DFT results

CaNi (space group R-3m) by r²SCAN => crystal density 3.32 g/cc, energy above the convex hull of competing phases -3 meV atom⁻¹, cohesion energy 3.48 eV per atom, density of states at the Fermi energy 0.65 per eV per atom
TiO(NO3)2 (space group P31), (0001) surface by r2SCAN+U+rVV10 (remark: perhaps lowered by a distortion) => surface energy γ 0.40 J m-2